H⁻ formation from gaseous H2NCH2CH2NH2 by electron-induced ion-pair dissociation, leaving NH2CHCH2NH2⁺, parent molecule: ethylenediamine / ωB97M-V//ωB97X-D3(BJ) (remark: not checked against measurements) / thermochemical threshold energy at 0 K 8.42 eV
electron-impact ion-pair formation of Rh⁺ and Br⁻ from gas-phase RhBr / r2SCAN-D4//ωB97X-D3(BJ) (remark: not checked against measurements; an atom's spin-orbit lowering may be too small) / thermochemical threshold energy at 0 K 7.53 eV
dissociation of an isolated GeH3F molecule into GeH2F and H⁻ upon capture of a free electron / PBE0-D3(BJ)//ωB97X-D3(BJ) (remark: not checked against measurements) / thermochemical threshold energy at 0 K 2.85 eV
the gas-phase dissociative ionization e⁻ + HfCl3(NH3) → HfCl2(NH3) + Cl⁺ + 2 e⁻ / ωB97M-V//ωB97X-D3(BJ) (remark: not checked against measurements; spin-contaminated) / thermochemical threshold energy at 0 K 18.30 eV
the gas-phase dissociative electron attachment e⁻ + Mo(NtBu)2(NMe2) → Mo(NtBu)2 + NMe2⁻ / ωB97M-V//ωB97X-D3(BJ) (remark: not checked against measurements; a ground state's spin is unsure) / thermochemical threshold energy at 0 K 3.15 eV
the gas-phase dissociative electron attachment e⁻ + NHBr2 → NBr2⁻ (as loosely held pieces) + H / r2SCAN-D4//ωB97X-D3(BJ) (remark: not checked against measurements) / thermochemical threshold energy at 0 K 0.86 eV
gas-phase dissociative electron attachment e⁻ + ZnMe2 → ZnMe + CH3⁻ / ωB97M-V//ωB97X-D3(BJ) (remark: not checked against measurements) / thermochemical threshold energy at 0 K 3.13 eV
gas-phase dissociative ionization e⁻ + GeMe2Cl2 → GeMe2Cl⁺ + Cl + 2 e⁻ / B2GP-PLYP-D3(BJ)//ωB97X-D3(BJ) (remark: not checked against measurements) / thermochemical threshold energy at 0 K 11.15 eV
gas-phase dissociative ionization e⁻ + InCl(NEtMe) → In(NEtMe)⁺ + Cl + 2 e⁻ / CCSD(T)//ωB97X-D3(BJ) (remark: not checked against measurements) / thermochemical threshold energy at 0 K 9.23 eV
the gas-phase ion-pair formation e⁻ + SnH2Et2 → SnH2Et⁻ + C2H5⁺ + e⁻ / r2SCAN-D4//ωB97X-D3(BJ) (remark: not checked against measurements) / thermochemical threshold energy at 0 K 9.01 eV
F⁻ formation from gaseous ZrFCl by electron-induced ion-pair dissociation, leaving ZrCl⁺ / CCSD(T)//ωB97X-D3(BJ) (remark: not checked against measurements) / thermochemical threshold energy at 0 K 10.09 eV
dissociative attachment process e + GeF2I2 → F + GeFI2⁻ in the gas phase / ωB97M-V//ωB97X-D3(BJ) (remark: not checked against measurements) / thermochemical threshold energy at 0 K 1.09 eV
electron-induced loss of a singly charged oxygen cation from gas-phase RhOI leaving neutral RhI and 2 free electrons / ωB97M-V//ωB97X-D3(BJ) (remark: not checked against measurements) / thermochemical threshold energy at 0 K 17.21 eV
the gas-phase ion-pair formation e⁻ + RuI3 → RuI2⁺ + I⁻ + e⁻ / CCSD(T)//ωB97X-D3(BJ) (remark: not checked against measurements; a ground state's spin is unsure) / thermochemical threshold energy at 0 K 7.43 eV
gas-phase dissociative ionization e⁻ + Ta(NMe2)5 → Ta(NMe2)4⁺ + NMe2 + 2 e⁻ / B2GP-PLYP-D3(BJ)//ωB97X-D3(BJ) (remark: not checked against measurements) / thermochemical threshold energy at 0 K 7.19 eV
dissociation of an isolated InCl3 molecule into InCl2 and Cl⁻ upon capture of a free electron / B2GP-PLYP-D3(BJ)//ωB97X-D3(BJ) (remark: not checked against measurements) / thermochemical threshold energy at 0 K 0.08 eV
gas-phase dissociative ionization e⁻ + Si(nPr)(OMe) → Si(nPr) + OCH3⁺ (rearranged) + 2 e⁻ / B2GP-PLYP-D3(BJ)//ωB97X-D3(BJ) (remark: not checked against measurements) / thermochemical threshold energy at 0 K 11.84 eV
gas-phase dissociative ionization e⁻ + SiMe3(NCO) → SiMe3⁺ + NCO + 2 e⁻ / PBE0-D3(BJ)//ωB97X-D3(BJ) (remark: not checked against measurements) / thermochemical threshold energy at 0 K 11.48 eV
dissociative attachment process e + AlHBr2 → H + AlBr2⁻ in the gas phase / ωB97M-V//ωB97X-D3(BJ) (remark: not checked against measurements) / thermochemical threshold energy at 0 K 0.95 eV
dissociative attachment process e + SiH2ClI → Cl + SiH2I⁻ in the gas phase / CCSD(T)//ωB97X-D3(BJ) (remark: not checked against measurements) / thermochemical threshold energy at 0 K 2.38 eV
gas-phase dissociative electron attachment e⁻ + Nb(OMe)2 → Nb(OMe) + OCH3⁻ / PBE0-D3(BJ)//ωB97X-D3(BJ) (remark: not checked against measurements) / thermochemical threshold energy at 0 K 3.61 eV
dissociation of an isolated SiHBr2I molecule into SiHBr2 and I⁻ upon capture of a free electron / CCSD(T)//ωB97X-D3(BJ) (remark: not checked against measurements) / thermochemical threshold energy at 0 K 0.08 eV
dissociative attachment process e + SiHI2 → H + SiI2⁻ in the gas phase / ωB97M-V//ωB97X-D3(BJ) (remark: not checked against measurements) / thermochemical threshold energy at 0 K 0.29 eV
dissociative attachment process e + FeF(CO)3 → F + Fe(CO)3⁻ in the gas phase / B2GP-PLYP-D3(BJ)//ωB97X-D3(BJ) (remark: not checked against measurements; a ground state's spin is unsure; spin-contaminated) / thermochemical threshold energy at 0 K 2.42 eV